Simulation summary

formula  space group  case  method  remark  result
WTaMoRu  P4mm  on the lattice of TiTaMoRu  HSE06  -  density of states within about 0.2 eV of the Fermi level 0.411 states/eV per atom; mean Fermi velocity 4.609 10⁵ m/s
Na2AuCoO4  Cm  +1.5% biaxial strain in the (100) plane, other dimensions held  HSE12s  -  net magnetic moment 0.00 μB/atom
orthorhombic CoNi3Cu2Sn2  Fmmm  -  r2SCAN  -  volume 12.9 Å³/atom
tetragonal La3Au2Zn  P4/mmm  -  MACE-MPA-0 (machine-learned potential)  -  volume 26.9 Å³/atom
tetragonal SrYZn  I4/mmm  -  PBEsol  -  lowest optical phonon at the zone centre (negative if imaginary) 61.80 cm⁻¹
trigonal Y2S2Te  P-3m1  -  r2SCAN+D3(BJ)+SOC  -  calculated smallest direct gap 2.275 eV
tetragonal RbNaCdSe2  I-4m2  -  TPSS  -  formation energy -0.97 eV/atom
monoclinic SnTiMoS5Se  Cm  -  r2SCAN+rVV10  doubtful: the cell and its end members may not have kept one structure  energy of mixing from SnTi2S5Se and SnMo2S5Se in the Cm structure 67.28 meV/atom